PBE+D3(BJ) gives Hf2SSe2Te (space group P3m1) (at 1.5 GPa) a ΔV/V of -3.784 %.

PBEsol predicts that tetragonal NdZn₂Si₂ (space group I4/mmm) (at 2 GPa) has a ΔV/V of -2.123 %.

r2SCAN gives rhombohedral ZrMoN₂ (space group R3̄m) (at 20 GPa) a ΔV/V of -5.796 %.

PBEsol gives tetragonal TaVS₅ (space group I4mm) (at 1 GPa) a ΔV/V of -1.790 %.

r2SCAN predicts that Pb2Sn2Se3S (space group I4/mmm) (at 2 GPa) has a ΔV/V of -3.408 %.

PBEsol predicts that KLaTiO4 (space group P4/nmm) (at 7.5 GPa) has a ΔV/V of -5.911 %.

PBEsol gives trigonal TiSnSi₂O₈ (space group P3) (at 1.5 GPa) (remark: doubtful) a ΔV/V of -5.266 %.

PBE gives tetragonal CdPbS₂ (space group P4/mmm) (at 4 GPa) a ΔV/V of -5.886 %.

r2SCAN gives B82 Ni₂In (at 1.5 GPa) a ΔV/V of -0.935 %.

PBE+D3(BJ) predicts that Sn2S3Se (space group P3m1) (at 4 GPa) has a ΔV/V of -8.891 %.

PBEsol gives tetragonal ordered PbHf₀.₅Zr₀.₅O₃ (space group P4/mmm) (at 2 GPa) a ΔV/V of -1.105 %.

rev-vdW-DF2 gives rhombohedral PbSiPAs (space group R3m) (at 8 GPa) a ΔV/V of -10.75 %.

PBEsol predicts that Co6TiSiGe5 (space group P6mm) (at 10 GPa) has a ΔV/V of -4.427 %.

PBEsol predicts that rhombohedral InSbSe₃ (space group R3m) (at 8 GPa) has a ΔV/V of -9.815 %.

rev-vdW-DF2 gives hexagonal BN (space group P6̄m2) (at 1 GPa) a ΔV/V of -2.555 %.

r2SCAN gives tetragonal LuNbO₄ (space group P4̄m2) (at 16 GPa) a ΔV/V of -6.906 %.

PBE predicts that tetragonal Te₂MoO₉ (space group P4/mmm) (at 5 GPa) has a ΔV/V of -2.803 %.

PBE predicts that trigonal ordered Cd₀.₅Zn₀.₅S₀.₅Se₀.₅ (space group P3m1) (at 2 GPa) has a ΔV/V of -3.392 %.

PBEsol gives trigonal Pt₂NiCuAl₅ (space group P3m1) (at 3 GPa) a ΔV/V of -2.178 %.

r2SCAN predicts that Zr2HfO6 (space group I4/mmm) (at 4.5 GPa) has a ΔV/V of -1.630 %.

PBE+D3(BJ) predicts that rhombohedral GeSc₂Se₂Te₂ (space group R3m) (at 1 GPa) has a ΔV/V of -3.452 %.

rev-vdW-DF2 gives hexagonal PbZnS₂ (space group P6̄m2) (at 1.5 GPa) a ΔV/V of -7.275 %.

PBE predicts that Cd2Bi (space group P63/mmc) (at 6 GPa) has a ΔV/V of -10.13 %.

PBEsol predicts that hexagonal HfTaN₂ (space group P6̄m2) (at 6 GPa) has a ΔV/V of -1.780 %.